First-principles data

According to DFT-r2SCAN, ErBi2O4Br [P4/mmm] has an Er-projected mean phonon frequency of 125 cm-1, a Bi-projected mean phonon frequency of 116 cm-1, an O-projected mean phonon frequency of 397 cm-1 and a Br-projected mean phonon frequency of 85 cm-1.